We ran r²SCAN on Ir1 Mg3 O6 (space group R-3) (+2% biaxial strain parallel to (0001), zero out-of-plane strain) and found that its reflectivity at 589 nm is 30.78 %, its index of refraction at 589 nm is 1.561, its k (589 nm) is 1.569, its index of refraction at 193 nm is 2.058 and its k (193 nm) is 1.181. When copper germanium sulfide (space group Cm) (Imm2-type ordering) is calculated with r²SCAN, the reflectivity at 589 nm is 27.93 %, the index of refraction at 589 nm is 2.948, the k (589 nm) is 0.880, the index of refraction at 193 nm is 2.092 and the k (193 nm) is 1.395. When Cu10AlPt (space group P-62m) (on the lattice of Cu10AlIn) is calculated with PBEsol, the reflectivity at 589 nm is 68.06 %, the k (589 nm) is 3.829, the index of refraction at 193 nm is 1.290 and the k (193 nm) is 1.703. We ran PBEsol on Zr2Ta3Cr (space group R-3m) (+2.4% uniaxial strain along [1-100], other dimensions held) and found that its reflectivity at 589 nm is 62.17 %, its index of refraction at 589 nm is 3.987, its k (589 nm) is 4.158, its index of refraction at 193 nm is 1.300 and its k (193 nm) is 2.671. We ran rev-vdW-DF2 on Mg1 O10 (space group P4/mmm) and found that its reflectivity at 589 nm is 94.71 %, its index of refraction at 589 nm is 0.063, its k (589 nm) is 1.907, its index of refraction at 193 nm is 1.084 and its k (193 nm) is 0.539. When Pb2H3I (space group P-3m1) is calculated with v2-sregTM, the reflectivity at 589 nm is 38.45 %, the index of refraction at 589 nm is 4.079, the k (589 nm) is 0.844, the index of refraction at 193 nm is 1.068 and the k (193 nm) is 1.813. We ran PBEsol on Al1 Au1 Mg3 Pt1 Y3 (space group P-6) and found that its reflectivity at 589 nm is 62.40 %, its index of refraction at 589 nm is 2.200, its k (589 nm) is 3.628, its index of refraction at 193 nm is 1.056 and its k (193 nm) is 1.944. We ran PBEsol on Ba2 Co1 O6 Ru1 (space group Fm-3m) (remark: doubtful) and found that its reflectivity at 589 nm is 30.75 % and its k (589 nm) is 1.394. When HgSnSeTe (space group P63mc) (at 4.5 GPa) is calculated with rev-vdW-DF2, the reflectivity at 589 nm is 42.56 %, the index of refraction at 589 nm is 3.851, the k (589 nm) is 1.812, the index of refraction at 193 nm is 1.094 and the k (193 nm) is 2.067. We ran r²SCAN on Ni2 Si2 U1 (space group I4/mmm) (remark: doubtful) and found that its reflectivity at 589 nm is 47.72 %, its index of refraction at 589 nm is 2.768, its k (589 nm) is 2.642, its index of refraction at 193 nm is 2.353 and its k (193 nm) is 2.007. We ran PBEsol on TaCoNi2 (space group Amm2) (+3% biaxial strain in the (001) plane, other dimensions held) and found that its reflectivity at 589 nm is 63.13 %, its index of refraction at 589 nm is 4.640, its k (589 nm) is 4.304, its index of refraction at 193 nm is 1.077 and its k (193 nm) is 2.347. When Au1 Bi1 Ca1 (space group P6_3mc) (biaxial ε_∥ = +1.5%, (0001) plane) is calculated with r²SCAN, the reflectivity at 589 nm is 51.42 %, the index of refraction at 589 nm is 4.436, the k (589 nm) is 2.642, the index of refraction at 193 nm is 1.287 and the k (193 nm) is 2.050. We ran MS-PBEl on Ge2 Pb2 S1 Se3 (space group I4/mmm) (under 4 GPa) and found that its reflectivity at 589 nm is 61.25 %, its index of refraction at 589 nm is 5.603, its k (589 nm) is 3.772, its index of refraction at 193 nm is 0.887 and its k (193 nm) is 1.499. We ran r²SCAN on Ni2 Si1 V1 (space group P2_1/m) (under 5 GPa) and found that its reflectivity at 589 nm is 57.76 %, its index of refraction at 589 nm is 3.602, its k (589 nm) is 3.596, its index of refraction at 193 nm is 1.792 and its k (193 nm) is 1.987. When AlB2-type niobium diboride ([11-20]–[0001] shear strain: +4.5%) is calculated with PBEsol, the reflectivity at 589 nm is 66.85 %, the index of refraction at 589 nm is 2.038, the k (589 nm) is 3.920, the index of refraction at 193 nm is 2.453 and the k (193 nm) is 2.074. We ran r²SCAN on Mg6 Pt1 Rh2 (space group P-3m1) (biaxial ε_∥ = -2%, (0001) plane) and found that its reflectivity at 589 nm is 56.82 %, its index of refraction at 589 nm is 2.219, its k (589 nm) is 3.193, its index of refraction at 193 nm is 1.002 and its k (193 nm) is 1.662. We ran PBEsol on B2 Ca1 La1 Ni6 Pt2 (space group P6/mmm) (biaxial ε_∥ = -2%, (0001) plane) and found that its reflectivity at 589 nm is 55.70 %, its index of refraction at 589 nm is 3.381, its k (589 nm) is 3.367, its index of refraction at 193 nm is 1.389 and its k (193 nm) is 1.808. We ran TASK on platinum monogermanide (space group P6_3/mmc) and found that its reflectivity at 589 nm is 62.76 %, its index of refraction at 589 nm is 2.096, its k (589 nm) is 3.596, its index of refraction at 193 nm is 1.708 and its k (193 nm) is 2.358. We ran r2SCAN+rVV10 on Nb1 S3 Se3 Sn2 (space group R3) (under 6 GPa) and found that its reflectivity at 589 nm is 33.35 %, its index of refraction at 589 nm is 3.125, its k (589 nm) is 1.318, its index of refraction at 193 nm is 1.864 and its k (193 nm) is 2.459. When H2 La1 O4 Yb1 (space group Pm) (biaxial ε_∥ = -0.8%, (100) plane) is calculated with HSE06+BSE, the reflectivity at 589 nm is 11.28 % and the index of refraction at 589 nm is 2.011. In the lab, NiSi (Pnma) shows a refractive index of 1.167 (at 213.8 nm, polycrystalline film). We ran PBEsol on NiSi (space group Pmmn) and found that its reflectivity at 589 nm is 53.27 %, its index of refraction at 589 nm is 3.446, its k (589 nm) is 3.120, its index of refraction at 193 nm is 1.758 and its k (193 nm) is 2.740. We ran PBEsol on Si5C3 (space group P-4m2) and found that its reflectivity at 589 nm is 23.51 %, its index of refraction at 589 nm is 2.430, its k (589 nm) is 0.971, its index of refraction at 193 nm is 1.610 and its k (193 nm) is 2.614. We ran r²SCAN on Hg5 S7 Sn2 (space group C2/m) (under 2 GPa) and found that its reflectivity at 589 nm is 29.08 %, its index of refraction at 589 nm is 2.375, its k (589 nm) is 1.416, its index of refraction at 193 nm is 1.182 and its k (193 nm) is 1.632. When Pb1 Rh1 S1 (space group P2_1/c) is calculated with r²SCAN, the reflectivity at 589 nm is 52.94 %, the index of refraction at 589 nm is 3.991, the k (589 nm) is 3.002, the index of refraction at 193 nm is 1.343 and the k (193 nm) is 1.827.